compound & symmetry & case & method & remark & result \\
\hline
monoclinic Ga2O3 & - & Ga-site Ge paired with H at an interstitial site, charge 0, on the Ga site with 4 O at 1.84 to 1.87 Å, atom: O with 1 Ge at 1.85 Å and 2 Ga at 1.87 to 2.03 Å, 1.9 Å from the defect & HSE06 ΔSCF on r2SCAN geometries & such values missed their lab check & O 1s binding energy shift with respect to the corresponding site in the pristine bulk 0.22 eV; O 1s core-level shift with respect to the site-averaged pristine bulk value 0.35 eV \\
ZrSiO4 & I4_1/amd, no. 141 & Si-site Al paired with O-site F, charge 0, atom: O with 1 Al at 1.70 Å and 2 Zr at 2.05 to 2.22 Å, 1.7 Å from the defect & HSE06 ΔSCF on r2SCAN geometries & such values missed their lab check & O 1s core-level shift relative to the perfect crystal -0.76 eV \\
monoclinic ZrO2 & P21/c & Y on Zr's site next to a vacancy of O, charge -1, on the O site with 3 Zr at 2.05 to 2.16 Å, atom: O with 2 Zr at 2.00 to 2.11 Å and 1 Y at 2.16 Å, 2.2 Å from the defect & PBEsol ΔSCF on r2SCAN geometries & such values missed their lab check & O 1s binding energy shift with respect to the corresponding site in the pristine bulk -0.36 eV; O 1s core-level shift with respect to the site-averaged pristine bulk value -0.58 eV \\
pristine Cu2O(111) & - & O atom (in C11H19O2; bonded to C, and to Cu of the surface; one of 2 alike) of reacted 2,2,6,6-tetramethyl-3,5-heptanedione (enol) (split into C11H19O2 (on Cu) and H (on O)), surface coverage 0.81 nm⁻² & HSE06 ΔSCF on r2SCAN+rVV10 geometries & not checked against measurements; another termination may be more stable; the surface is metastable, as it has a lower form; includes a rearrangement of the slab; other products may be lower; less sure, as electrons probably drifted into a level that the hole pulls down & core-level O 1s binding-energy shift (relative to O bonded to C in gaseous Hthd) -0.19 eV \\
pristine AlN(10-10) & - & O atom (bonded to C, and to Al of the surface; O-C 1.33 Å, O-surface Al 1.77 Å; one of 2 alike) of intact adsorbed Mo(CO)6, surface coverage 1.08 nm⁻² & HSE06 ΔSCF on r2SCAN+rVV10 geometries & not checked against measurements; a bond of the surface opens & core-level O 1s binding-energy shift relative to O bonded to C in gaseous hexacarbonylmolybdenum -3.87 eV \\
HfO2 on Si(001) & - & O atom (bonded to 1 Si at 1.64 Å and 2 Hf at 2.26 to 2.39 Å; 3.0 Å from the defect's centre; 1.4 Å into the amorphous HfO2 from the interface) at an O vacancy with added F (charge +1; 0.5 Å into the amorphous HfO2 from the interface) in a stack & PBEsol ΔSCF on HSE06 geometries & atoms' shifts narrowly missed their lab check; one small model of the interface & O 1s BE shift vs. the same atom without the defect 0.28 eV; initial-state component of the O 1s CLS vs. the same atom in the defect-free cell 0.31 eV; final-state (screening) contribution to the O 1s binding energy shift relative to the same atom in the defect-free structure -0.03 eV \\
Al2O3 layer on the (0001) surface of GaN & - & O atom (bonded to 3 Al at 1.81 to 1.97 Å; 1.6 Å from the defect's centre; 3.4 Å into the amorphous Al2O3 from the interface at the N face (000-1) of GaN) at interstitial H (charge +1; 2.1 Å into the amorphous Al2O3 from the interface at the N face (000-1) of GaN) in a stack & r2SCAN ΔSCF on HSE06 geometries & atoms' shifts narrowly missed their lab check; one small model of the interface; the glass has partly ordered; includes a wider rearrangement of the stack & O 1s binding energy shift relative to the average inside the defect-free amorphous Al2O3 0.74 eV \\
OH-terminated amorphous InGaZnO4 (6.9 OH nm⁻²) & - & O atom (in C5H8InO3; bonded to H and In, and to In of the surface; donating an H bond to O) of the adsorbed product of the step O-In(acac)2* + H2O → O-In(OH)(acac)* + Hacac (earlier: In(acac)3 binds at O-H and loses acac as Hacac), surface coverage 0.86 nm⁻² & HSE06 ΔSCF on r2SCAN+rVV10 geometries & not checked against measurements; one small patch, and a learned potential made the glass; the surface is metastable, as it has a lower form; the product may have lower forms & O 1s CLS relative to O coordinated to 2 H in an isolated H2O molecule -4.37 eV \\